First-principles data

| Compound | Space group | Case | Theory | Remark | Bulk modulus [GPa] | measured |
|---|---|---|---|---|---|---|
| ordered Cd0.5Zn0.5Se | P3m1 | - | PBEsol | - | 57 | - |
| Pt | Fm-3m | - | r2SCAN+rVV10 | - | 283 | bulk modulus = 278 GPa (compressibility) |
| YScInN3 (yttrium scandium indium nitride) | Cmmm | - | SevenNet-0+D3(BJ) (machine-learned potential) | - | 185 | - |
| GeIrNiSi | Pmn21 | - | PET-OMat-S (machine-learned potential) | - | 165 | - |
| orthorhombic GeS | Pnma | - | rVV10 | - | 30 | bulk modulus = 40.7 GPa (alpha-SnS type) |
| Ge | - | - | PBE | - | 60 | bulk modulus = 77.2 GPa |
| L12 Au3Pd | Pm-3m | - | PBEsol | - | 181 | - |
| ordered MoSe1.75Te0.25 | Pm | - | GFN1-xTB (tight binding) | doubtful: it relaxed to a cell whose proportions differ from the given one's by over 8% | 48 | - |
| Ga4NPSb2 | R3m | - | PET-OMat-S (machine-learned potential) | - | 56 | - |
| ordered SnS1.75Se0.25 | R3m | - | PET-MAD-S 1.6 (machine-learned potential) | - | 46 | - |
| ordered Sn0.1Ge0.6Si0.3 | Cm | - | MACE-MPA-0 (machine-learned potential) | - | 71 | - |
| Al2AsBi | P3m1 | in the unit cell of Al2AsSb | PBE | - | 60 | - |